First-principles data

When MnFe<sub>6</sub>Co [P4/mmm] ((001) plane strained biaxially by -1.5%) is calculated with DFT-PBEsol, the density of states N(E) averaged over approximately E<sub>F</sub> ± 0.2 eV is 0.933 states/eV per atom, the degree of spin polarisation around E<sub>F</sub> is 28.01 % and the highest spin moment of any atom is 2.261 μ_B.